Relaxed structures from a DFT study of Ti(N(CH3)2)2Cl2 adsorbed on Si-terminated C54-TiSi2(111) precovered with 8.8 Si per nm²

They can include metastable forms and reference structures, such as a clean host or a free molecule. Learned potentials proposed many of the starting structures, and made any amorphous part.

A slab (C4Cl2H12N2Si80Ti33), relaxed in rev-vdW-DF2 with the first 40 atoms held:
133
Lattice="13.9682 0 0 -5.9337 13.0041 0 0 0 27.5" pbc="T T F"
Si 10.981 0.555 6
Si 1.509 2.181 6
Si 6.006 3.806 6
Si 10.502 5.432 6
Si 1.03 7.057 6
Si 5.526 8.683 6
Si -3.946 10.308 6
Si 0.551 11.934 6
Si 8.08 1.548 6.934
Si -1.392 3.174 6.934
Si 3.104 4.799 6.934
Si 7.601 6.425 6.934
Si -1.871 8.05 6.934
Si 2.625 9.676 6.934
Si 7.122 11.301 6.934
Si -2.35 12.927 6.934
Ti 13.449 0.798 7.256
Ti 3.977 2.423 7.256
Ti 8.473 4.049 7.256
Ti -0.999 5.674 7.256
Ti 3.498 7.3 7.256
Ti 7.994 8.925 7.256
Ti -1.478 10.551 7.256
Ti 3.019 12.176 7.256
Ti 6.051 0.165 8.19
Ti 10.548 1.791 8.19
Ti 1.076 3.416 8.19
Ti 5.572 5.042 8.19
Ti 10.068 6.667 8.19
Ti 0.597 8.293 8.19
Ti 5.093 9.918 8.19
Ti -4.379 11.544 8.19
Si 1.948 1.04 8.512
Si 6.445 2.666 8.512
Si 10.941 4.291 8.512
Si 1.469 5.917 8.512
Si 5.965 7.542 8.512
Si -3.506 9.168 8.512
Si 0.99 10.793 8.512
Si 5.486 12.419 8.512
Si 8.518 0.415 9.44
Si 12.997 2.064 9.439
Si 3.537 3.679 9.419
Si 8.036 5.286 9.433
Si -1.433 6.943 9.417
Si 3.06 8.547 9.423
Si -1.935 11.809 9.415
Si 7.526 10.183 9.453
Si 4.319 1.3 9.709
Si 8.833 2.911 9.744
Si -0.638 4.549 9.693
Si 3.852 6.16 9.711
Si 8.332 7.774 9.696
Si -1.141 9.434 9.685
Si 3.381 11.029 9.726
Si 7.861 12.659 9.706
Si 10.898 0.654 10.618
Si 10.469 5.505 10.601
Si 1.431 2.252 10.67
Si 5.903 3.891 10.721
Si 0.949 7.132 10.666
Si 5.461 8.747 10.723
Si -4.055 10.373 10.666
Si 0.446 12.015 10.675
Ti 1.348 9.642 10.945
Ti 6.828 1.504 10.976
Ti 1.873 4.749 10.988
Ti 6.359 6.37 10.986
Ti -3.109 8.006 11.002
Ti -3.624 12.861 10.986
Ti 11.334 3.16 11.079
Ti 5.848 11.26 11.146
Ti 13.375 0.87 11.89
Ti -1.073 5.762 11.889
Ti 3.34 7.358 11.933
Ti 7.937 8.936 11.916
Ti -1.639 10.627 11.908
Ti 2.871 12.226 11.943
Ti 3.829 2.509 11.951
Ti 8.305 4.096 11.99
Si 3.713 9.827 12.138
Si 4.789 0.15 12.176
Si -0.155 3.414 12.158
Si 4.353 5.06 12.242
Si 8.97 6.622 12.162
Si -0.596 8.307 12.177
Si 8.312 11.501 12.208
Si 9.243 1.705 12.271
Si 5.222 12.984 13.037
Si 10.66 4.766 13.098
Si 1.843 1.044 13.202
Si 6.248 2.599 13.18
Si 1.396 5.952 13.188
Si 5.58 7.693 13.172
Si -3.619 9.176 13.231
Si 0.799 10.806 13.159
Si 7.11 0.383 13.509
Si 11.779 2.25 13.532
Si 7.216 6.112 13.545
Si 1.688 8.6 13.521
Si 2.112 3.666 13.586
Si -2.605 7.024 13.596
Si 6.357 9.967 13.572
Si -3.276 11.805 13.572
Si 4.361 11.08 14.11
Si 9.441 3.069 14.316
Si 4.526 3.864 14.326
Si -0.863 12.03 14.349
Si 0.166 2.289 14.351
Si -0.275 7.168 14.352
Si 8.677 10.397 14.392
Si 7.201 4.099 14.803
H -1.923 4.556 15.794
H 9.978 5.91 16.227
H 2.236 7.916 16.538
H -0.454 4.91 16.74
H 1.102 9.282 16.737
Cl -1.998 9.554 16.702
C -1.55 4.869 16.791
N -2.102 6.152 17.163
C 10.41 6.167 17.215
C 1.577 8.44 17.259
H -1.845 4.079 17.509
H 10.034 7.165 17.491
N 0.576 7.535 17.79
Ti -1.289 7.723 17.815
H 1.752 5.777 17.882
H 10.033 5.442 17.961
H 2.212 8.839 18.071
C 1.13 6.417 18.538
H 0.331 5.793 18.967
H 1.759 6.777 19.373
Cl -1.918 7.838 19.968

A slab (C4Cl2H12N2Si80Ti33), relaxed in rev-vdW-DF2 with the first 40 atoms held:
133
Lattice="13.9682 0 0 -5.9337 13.0041 0 0 0 27.5" pbc="T T F"
Si 10.981 0.555 6
Si 1.509 2.181 6
Si 6.006 3.806 6
Si 10.502 5.432 6
Si 1.03 7.057 6
Si 5.526 8.683 6
Si -3.946 10.308 6
Si 0.551 11.934 6
Si 8.08 1.548 6.934
Si -1.392 3.174 6.934
Si 3.104 4.799 6.934
Si 7.601 6.425 6.934
Si -1.871 8.05 6.934
Si 2.625 9.676 6.934
Si 7.122 11.301 6.934
Si -2.35 12.927 6.934
Ti 13.449 0.798 7.256
Ti 3.977 2.423 7.256
Ti 8.473 4.049 7.256
Ti -0.999 5.674 7.256
Ti 3.498 7.3 7.256
Ti 7.994 8.925 7.256
Ti -1.478 10.551 7.256
Ti 3.019 12.176 7.256
Ti 6.051 0.165 8.19
Ti 10.548 1.791 8.19
Ti 1.076 3.416 8.19
Ti 5.572 5.042 8.19
Ti 10.068 6.667 8.19
Ti 0.597 8.293 8.19
Ti 5.093 9.918 8.19
Ti -4.379 11.544 8.19
Si 1.948 1.04 8.512
Si 6.445 2.666 8.512
Si 10.941 4.291 8.512
Si 1.469 5.917 8.512
Si 5.965 7.542 8.512
Si -3.506 9.168 8.512
Si 0.99 10.793 8.512
Si 5.486 12.419 8.512
Si 8.517 0.415 9.438
Si 12.996 2.066 9.442
Si 3.538 3.678 9.419
Si 8.037 5.286 9.432
Si -1.433 6.943 9.417
Si 3.061 8.547 9.424
Si 7.529 10.182 9.45
Si -1.937 11.808 9.414
Si 4.319 1.298 9.709
Si 8.832 2.91 9.742
Si -0.639 4.551 9.694
Si 3.851 6.158 9.709
Si 8.332 7.775 9.696
Si -1.14 9.433 9.687
Si 3.379 11.029 9.725
Si 7.859 12.661 9.704
Si 10.894 0.654 10.623
Si 10.464 5.508 10.599
Si 1.432 2.255 10.67
Si 5.902 3.89 10.72
Si 0.946 7.132 10.67
Si 5.462 8.742 10.718
Si -4.054 10.374 10.664
Si 0.448 12.014 10.68
Ti 1.351 9.642 10.947
Ti 6.826 1.503 10.974
Ti 1.873 4.749 10.986
Ti 6.362 6.367 10.987
Ti -3.108 8.008 11.003
Ti -3.626 12.863 10.984
Ti 11.331 3.162 11.086
Ti 5.849 11.256 11.133
Ti 13.376 0.872 11.892
Ti -1.077 5.766 11.892
Ti 3.342 7.357 11.926
Ti 7.933 8.94 11.918
Ti -1.639 10.626 11.908
Ti 2.874 12.222 11.945
Ti 3.835 2.507 11.951
Ti 8.305 4.098 11.98
Si 3.72 9.825 12.141
Si 4.782 0.146 12.178
Si -0.157 3.42 12.155
Si 4.356 5.061 12.243
Si 8.964 6.625 12.166
Si -0.597 8.308 12.191
Si 8.31 11.505 12.201
Si 9.238 1.701 12.271
Si 5.233 12.953 13.036
Si 10.659 4.798 13.091
Si 1.842 1.049 13.202
Si 6.257 2.592 13.192
Si 1.398 5.951 13.182
Si 5.578 7.681 13.171
Si -3.619 9.182 13.22
Si 0.804 10.8 13.159
Si 7.101 0.369 13.498
Si 11.777 2.232 13.528
Si 7.21 6.093 13.548
Si 1.694 8.594 13.512
Si 2.124 3.668 13.582
Si -2.599 7.038 13.608
Si 6.325 9.972 13.554
Si -3.278 11.81 13.562
Si 4.33 11.081 14.132
Si 0.167 2.309 14.344
Si 9.492 3.082 14.296
Si 4.528 3.864 14.326
Si -0.262 7.156 14.377
Si 8.664 10.386 14.375
Si -0.857 12.024 14.357
Si 7.236 4.076 14.81
H 3.622 8.228 15.813
H 7.163 12.559 15.955
H 11.707 0.635 16.28
H 1.425 9.346 16.312
Cl 8.665 0.292 16.549
H 5.1 8.884 16.566
C 4.031 8.693 16.733
C 6.469 12.922 16.738
N 3.328 9.92 17.042
C 1.895 9.736 17.235
H 7.277 10.361 17.324
N 5.741 11.818 17.336
H 13.003 0.45 17.5
H 1.402 10.691 17.48
H 3.925 7.959 17.554
Ti 3.893 11.642 17.567
C 6.588 10.859 18.032
H 1.7 9.028 18.061
H 5.982 10.086 18.528
H 7.19 11.365 18.809
Cl 3.519 11.701 19.779

A slab (C4Cl2H12N2Si80Ti33), relaxed in rev-vdW-DF2 with the first 40 atoms held:
133
Lattice="13.9682 0 0 -5.9337 13.0041 0 0 0 27.5" pbc="T T F"
Si 10.981 0.555 6
Si 1.509 2.181 6
Si 6.006 3.806 6
Si 10.502 5.432 6
Si 1.03 7.057 6
Si 5.526 8.683 6
Si -3.946 10.308 6
Si 0.551 11.934 6
Si 8.08 1.548 6.934
Si -1.392 3.174 6.934
Si 3.104 4.799 6.934
Si 7.601 6.425 6.934
Si -1.871 8.05 6.934
Si 2.625 9.676 6.934
Si 7.122 11.301 6.934
Si -2.35 12.927 6.934
Ti 13.449 0.798 7.256
Ti 3.977 2.423 7.256
Ti 8.473 4.049 7.256
Ti -0.999 5.674 7.256
Ti 3.498 7.3 7.256
Ti 7.994 8.925 7.256
Ti -1.478 10.551 7.256
Ti 3.019 12.176 7.256
Ti 6.051 0.165 8.19
Ti 10.548 1.791 8.19
Ti 1.076 3.416 8.19
Ti 5.572 5.042 8.19
Ti 10.068 6.667 8.19
Ti 0.597 8.293 8.19
Ti 5.093 9.918 8.19
Ti -4.379 11.544 8.19
Si 1.948 1.04 8.512
Si 6.445 2.666 8.512
Si 10.941 4.291 8.512
Si 1.469 5.917 8.512
Si 5.965 7.542 8.512
Si -3.506 9.168 8.512
Si 0.99 10.793 8.512
Si 5.486 12.419 8.512
Si 8.517 0.416 9.44
Si 12.995 2.066 9.441
Si 3.537 3.678 9.418
Si 8.037 5.285 9.433
Si -1.432 6.942 9.417
Si 3.06 8.547 9.423
Si -1.936 11.807 9.415
Si 7.529 10.182 9.45
Si 4.318 1.299 9.708
Si 8.833 2.91 9.744
Si -0.638 4.55 9.695
Si 3.85 6.159 9.709
Si 8.333 7.773 9.694
Si -1.139 9.433 9.688
Si 3.38 11.029 9.727
Si 7.86 12.66 9.704
Si 10.897 0.654 10.625
Si 10.469 5.506 10.6
Si 1.43 2.255 10.669
Si 5.902 3.89 10.721
Si 0.946 7.133 10.672
Si 5.461 8.745 10.711
Si -4.053 10.373 10.663
Si 0.445 12.013 10.678
Ti 1.351 9.642 10.949
Ti 6.825 1.504 10.976
Ti 1.872 4.75 10.986
Ti 6.36 6.368 10.983
Ti -3.105 8.006 11.003
Ti -3.627 12.863 10.983
Ti 11.335 3.161 11.089
Ti 5.849 11.258 11.135
Ti 13.377 0.871 11.89
Ti -1.075 5.764 11.894
Ti 3.341 7.359 11.928
Ti 7.936 8.936 11.912
Ti -1.638 10.626 11.909
Ti 2.873 12.225 11.946
Ti 3.828 2.509 11.951
Ti 8.306 4.099 11.986
Si 3.719 9.825 12.135
Si 4.779 0.148 12.176
Si -0.154 3.416 12.16
Si 4.352 5.061 12.241
Si 8.969 6.623 12.161
Si -0.592 8.308 12.197
Si 8.311 11.502 12.203
Si 9.24 1.704 12.27
Si 5.234 12.962 13.042
Si 10.661 4.79 13.098
Si 1.84 1.047 13.204
Si 6.249 2.607 13.18
Si 1.4 5.954 13.185
Si 5.589 7.701 13.154
Si -3.625 9.182 13.217
Si 0.805 10.804 13.16
Si 7.095 0.384 13.483
Si 11.782 2.23 13.543
Si 7.214 6.109 13.543
Si 1.698 8.6 13.531
Si 2.112 3.666 13.585
Si -2.6 7.037 13.607
Si 6.358 9.983 13.56
Si -3.282 11.808 13.562
Si 4.355 11.065 14.117
Si 9.473 3.082 14.3
Si 4.522 3.868 14.326
Si 0.164 2.294 14.352
Si -0.261 7.159 14.38
Si 8.675 10.4 14.39
Si -0.862 12.027 14.353
Si 7.221 4.093 14.802
H 4.319 7.986 15.767
H 2.063 12.899 16.102
H 9.631 0.578 16.35
H 6.73 8.324 16.318
H 3.099 8.996 16.587
C 4.061 8.484 16.724
Cl 6.532 12.546 16.692
C 8.788 0.086 16.855
N 5.097 9.42 17.111
C 6.403 8.794 17.267
H 1.426 10.826 17.444
H 3.938 7.691 17.487
N 3.279 11.85 17.476
H 8.371 0.783 17.607
H 7.167 9.535 17.553
Ti 5.022 11.205 17.709
H 6.375 8.012 18.049
C 2.206 11.142 18.162
H 2.589 10.246 18.674
H 1.737 11.791 18.924
Cl 5.419 11.089 19.914

A slab (C4Cl2H12N2Si80Ti33), relaxed in rev-vdW-DF2 with the first 40 atoms held:
133
Lattice="13.9682 0 0 -5.9337 13.0041 0 0 0 27.5" pbc="T T F"
Si 10.981 0.555 6
Si 1.509 2.181 6
Si 6.006 3.806 6
Si 10.502 5.432 6
Si 1.03 7.057 6
Si 5.526 8.683 6
Si -3.946 10.308 6
Si 0.551 11.934 6
Si 8.08 1.548 6.934
Si -1.392 3.174 6.934
Si 3.104 4.799 6.934
Si 7.601 6.425 6.934
Si -1.871 8.05 6.934
Si 2.625 9.676 6.934
Si 7.122 11.301 6.934
Si -2.35 12.927 6.934
Ti 13.449 0.798 7.256
Ti 3.977 2.423 7.256
Ti 8.473 4.049 7.256
Ti -0.999 5.674 7.256
Ti 3.498 7.3 7.256
Ti 7.994 8.925 7.256
Ti -1.478 10.551 7.256
Ti 3.019 12.176 7.256
Ti 6.051 0.165 8.19
Ti 10.548 1.791 8.19
Ti 1.076 3.416 8.19
Ti 5.572 5.042 8.19
Ti 10.068 6.667 8.19
Ti 0.597 8.293 8.19
Ti 5.093 9.918 8.19
Ti -4.379 11.544 8.19
Si 1.948 1.04 8.512
Si 6.445 2.666 8.512
Si 10.941 4.291 8.512
Si 1.469 5.917 8.512
Si 5.965 7.542 8.512
Si -3.506 9.168 8.512
Si 0.99 10.793 8.512
Si 5.486 12.419 8.512
Si 8.517 0.414 9.439
Si 12.995 2.066 9.441
Si 3.538 3.678 9.418
Si 8.037 5.286 9.431
Si -1.432 6.944 9.418
Si 3.06 8.546 9.423
Si -1.936 11.808 9.414
Si 7.528 10.183 9.451
Si 4.319 1.298 9.708
Si 8.831 2.909 9.74
Si -0.64 4.552 9.693
Si 3.853 6.159 9.712
Si 8.332 7.775 9.694
Si -1.139 9.434 9.688
Si 3.379 11.028 9.725
Si 7.859 12.661 9.706
Si 10.896 0.652 10.624
Si 10.464 5.51 10.596
Si 1.432 2.256 10.669
Si 5.901 3.889 10.718
Si 0.946 7.133 10.671
Si 5.465 8.741 10.721
Si -4.055 10.375 10.663
Si 0.447 12.013 10.679
Ti 1.351 9.641 10.948
Ti 6.826 1.502 10.974
Ti 1.873 4.75 10.986
Ti 6.365 6.366 10.989
Ti -3.107 8.01 11.005
Ti -3.627 12.864 10.984
Ti 11.33 3.162 11.088
Ti 5.848 11.255 11.139
Ti 13.374 0.875 11.894
Ti 3.835 2.508 11.949
Ti -1.078 5.769 11.891
Ti 3.341 7.356 11.932
Ti 7.936 8.939 11.915
Ti -1.639 10.627 11.909
Ti 2.873 12.222 11.945
Ti 8.303 4.099 11.972
Si 3.717 9.823 12.128
Si 4.783 0.147 12.177
Si -0.159 3.425 12.151
Si 4.357 5.061 12.246
Si 8.963 6.624 12.163
Si -0.591 8.311 12.198
Si 8.31 11.506 12.204
Si 9.238 1.701 12.267
Si 5.231 12.958 13.038
Si 10.661 4.809 13.083
Si 1.848 1.052 13.2
Si 6.253 2.592 13.186
Si 1.393 5.954 13.179
Si 5.58 7.678 13.177
Si -3.622 9.188 13.22
Si 0.801 10.798 13.159
Si 7.103 0.372 13.501
Si 11.773 2.226 13.542
Si 1.706 8.6 13.541
Si 2.129 3.674 13.579
Si 7.215 6.088 13.551
Si -2.597 7.047 13.605
Si 6.34 9.961 13.563
Si -3.28 11.812 13.562
Si 4.335 11.068 14.112
Si 0.17 2.312 14.328
Si 9.519 3.081 14.287
Si 4.528 3.862 14.329
Si -0.261 7.161 14.38
Si 8.666 10.392 14.382
Si -0.859 12.027 14.353
Si 7.25 4.062 14.795
H 13.567 0.024 16.055
H 11.587 5.124 16.058
H 5.955 12.442 16.268
H -1.212 3.882 16.583
Cl 9.135 0.715 16.715
C 6.83 12.845 16.797
C 11.904 4.492 16.913
H 9.281 5.072 16.965
N 10.808 3.655 17.358
N 12.421 1.066 17.494
H 0.376 1.944 17.543
H 7.199 12.078 17.504
H -1.73 5.176 17.717
Ti 10.75 1.827 17.837
C 9.643 4.422 17.783
H 8.813 3.757 18.07
C -0.436 1.648 18.235
H 9.888 5.058 18.654
H -0.755 2.544 18.79
H -0.031 0.925 18.966
Cl 10.409 1.793 20.052
